r2SCAN predicts that LiScIrH6 (F-43m) has a D_calc of 5.66 g/cm^3, an energy relative to the most stable decomposition products of 18 meV per atom, a cohesive energy E_c of 3.48 eV atom⁻¹ and a density of states at the Fermi energy of 0.19 per eV per atom.

r2SCAN gives As₄BaLi₂Na₃NbNi (P1) a D_calc of 4.25 g/cm^3, an energy relative to the most stable decomposition products of 35 meV per atom and a cohesive energy E_c of 3.33 eV atom⁻¹.

r2SCAN predicts that GeO₄Si (P2/c) has a D_calc of 5.45 g/cm^3, an energy relative to the most stable decomposition products of 124 meV per atom and a cohesive energy E_c of 5.61 eV atom⁻¹.

r2SCAN predicts that GaO₆SbSn (P4₂nm) has a D_calc of 6.70 g/cm^3, an energy relative to the most stable decomposition products of -6 meV per atom and a cohesive energy E_c of 4.68 eV atom⁻¹.

r2SCAN gives GaMoSi (Fdd2) a D_calc of 7.52 g/cm^3, an energy relative to the most stable decomposition products of 74 meV per atom, a cohesive energy E_c of 4.64 eV atom⁻¹ and a density of states at the Fermi energy of 0.51 per eV per atom.

r2SCAN+rVV10 predicts that I₂PSbZn₄ (I-42m) has a D_calc of 5.02 g/cm^3, an energy relative to the most stable decomposition products of 40 meV per atom and a cohesive energy E_c of 2.30 eV atom⁻¹.

r2SCAN gives Ni2Be3Si (P-3m1) a D_calc of 5.16 g/cm^3, an energy relative to the most stable decomposition products of 44 meV per atom, a cohesive energy E_c of 4.56 eV atom⁻¹ and a density of states at the Fermi energy of 0.24 per eV per atom.

r2SCAN+U gives Ba2FeWO6 (I4/mmm) a D_calc of 7.43 g/cm^3 and an energy relative to the most stable decomposition products of -37 meV per atom.

r2SCAN+rVV10 gives BY (P6₃/mmc) a D_calc of 4.84 g/cm^3, an energy relative to the most stable decomposition products of 60 meV per atom, a cohesive energy E_c of 5.75 eV atom⁻¹ and a density of states at the Fermi energy of 0.73 per eV per atom.

r2SCAN+rVV10 predicts that BeSc₂Si₃ (P6/mmm) has a D_calc of 3.25 g/cm^3, an energy relative to the most stable decomposition products of 39 meV per atom, a cohesive energy E_c of 5.06 eV atom⁻¹ and a density of states at the Fermi energy of 0.17 per eV per atom.

r2SCAN+U gives RbTi2V3O12 (R-3c) a D_calc of 3.16 g/cm^3.

r2SCAN predicts that OSc₄Y (Cmcm) has a D_calc of 3.75 g/cm^3, an energy relative to the most stable decomposition products of 134 meV per atom, a cohesive energy E_c of 4.79 eV atom⁻¹ and a density of states at the Fermi energy of 0.89 per eV per atom.